PET-MAD-S 1.6 (machine-learned potential) gives Mg4HfZrPb2 [P4/mmm] a Mg2HfPb–Mg2ZrPb mixing energy (P4/mmm endmembers as reference) of 0.069 meV per atom.